Calculated properties

At the harmonic transition-state theory on RPBE//rev-vdW-DF2 level, the reaction SiH3Cl* → SiH2Cl* + H* on Si-terminated NbSi2(10-12) precovered with 3.9 N(CH3)2 per nm² (1.53 nm² cell) (remark: an adsorbed state may be short-lived; the layer rearranges into a higher form than its reference, and a lower one may exist; the reactant is unbound in this method, so this means little) shows a 200 °C forward rate constant, log10(k/s⁻¹) of 4.5, a 300 °C forward rate constant, log10(k/s⁻¹) of 5.6 and a 400 °C forward rate constant, log10(k/s⁻¹) of 6.4. According to HSE06 on r²SCAN+rVV10 geometries, NaCl-type AlN with 8.33% In and 8.33% La substitution on the cation sublattice (stress-free, one quasi-random Al40In4La4N48 cell) (remark: the same calculation in r2SCAN+rVV10 missed its lab check) has a ΔE relative to wurtzite of 507.3 meV per formula unit. According to LAK with a full core hole on r²SCAN geometries, an O atom (neighbours In at 2.20 Å (which has 6 O), In at 2.21 Å (6 O), In at 2.23 Å (6 O), In at 2.31 Å (6 O)) in non-crystalline In2O3 (defect-free, quenched sample 6, 1 eV broadening, energy scale calibrated to ZnO's measured peak) (remark: such values missed their lab check; a learned potential made the glass) has an O K-edge XANES onset energy at σ = 0.25 Mb of 531.36 eV, an intensity-weighted mean energy of the O K-edge absorption (528–548 eV) of 538.14 eV, a position of the 1st of 3 absorption peaks at the O K edge of 533.8 eV, an absorption peak position E_peak at the O K edge (peak 2 of 3) of 537.5 eV and an energy of the 3rd of 3 peaks in the O K-edge XAS spectrum of 544.7 eV. At the RPBE level, niobium at the (11-22)[1-100] symmetric tilt grain boundary in hcp ruthenium (one solute atom per 0.95 nm²) (remark: the same calculation in r2SCAN missed its lab check) shows a minimum segregation energy over all sites, relative to a substitutional site in bulk Ru (negative if bound) of -0.32 eV. According to r²SCAN on r²SCAN+rVV10 geometries, a Cl atom (bonded to Si, and to Hf of the surface) of intact adsorbed SiCl4 on F-terminated amorphous HfO2 (6.7 F nm⁻²) (coverage 0.84 per nm²) (remark: one small patch, and a learned potential made the glass; the surface is metastable, as it has a lower form; at best metastable, as a reacted form is lower) has a ground-state q_Bader(Cl) of -0.73 e, a net Bader charge of the core-ionized chlorine atom, core-hole charge included of 0.00 e and an increase in the adsorbate's Bader electron population with the core hole (an overestimate of the charge transfer) of 0.09. According to HSE06 ΔSCF, a Si atom (bonded to 1 H at 1.47 Å, 2 Si at 2.34 to 2.35 Å and 1 Ge at 2.39 Å; bonded to the added H; 1.5 Å into the Si0.75Ge0.25 from the Si0.75Ge0.25/SiO2 interface at the channel's upper face) at a Si vacancy with added 4 H (charge 0; 3.0 Å into the Si0.75Ge0.25 from the Si0.75Ge0.25/SiO2 interface at the channel's upper face) in a stack of HfO2/SiO2 bilayer on (001)-oriented Si0.75Ge0.25 epitaxially strained to the Si lattice (remark: atoms' shifts narrowly missed their lab check; one small model of the interface; the alloy is an ordered stand-in; the frozen core made Si's shifts 12% too large in test molecules) has a Si 2p chemical shift relative to the same atom in the absence of the defect of -0.08 eV. At the rev-vdW-DF2 level, Ir in place of one Ni atom 0.1 Å below the Ni/Si-terminated NiSi(010) surface (axes b < a < c) (remark: this method missed its lab check on pure metals) shows a formation energy of substitutional Ir on the Ni site, referenced to solid Ir and ferromagnetic solid Ni of 0.00 eV and an energy of segregation from the corresponding site 5.0 Å deep to this site (negative if favorable) of 0.28 eV. At the BEEF-vdW on rescaled rev-vdW-DF2 geometries level, the Si/Ti-terminated (0001) face of Ti5Si3 with one zinc atom substituted at a top-layer silicon site (remark: the same calculation in rev-vdW-DF2 missed its lab check on pure metals) shows a substitutional formation energy E_form (Zn supplied by solid zinc, Si removed to solid silicon) of 1.41 eV and an energy of segregation from the corresponding site 5.1 Å deep to this site (negative if favorable) of -0.46 eV.